Computed values

Cd3TeS2 in Cmc21; r²SCAN (remark: no self-trapped carrier was found); hole self-trapping energy 0.00 eV
Nb3B2 in P4/mbm, (100) surface; r²SCAN; E_surf 3.29 J/m^2
NbIrZn in F-43m, (311) surface; r²SCAN; E_surf 1.40 J/m^2
Hf3ZrN4 in P63/mmc, interstitial Ni; r²SCAN; change in total magnetization of the cell upon insertion of one Ni atom 0.00 μ_B
Ca5In2Sb6 in Pbam, (110) surface; HSE06, as a correction to r2SCAN+rVV10 (remark: about 1.0 eV more on a face of like energy); ionization energy (HSE06) 3.52 eV; depth of the HSE06 conduction band minimum below the vacuum level 2.94 eV
Pr2Pd2Ag in P4/mbm; r²SCAN; shear modulus μ 22 GPa; Young's modulus of elasticity 60 GPa
Sc15In32GaO72 in P3; HSE06; calculated VBM–CBM gap 3.94 eV
Bi4SiSe7 in P-3m1; G0W0 with spin-orbit coupling; calculated VBM–CBM gap 0.33 eV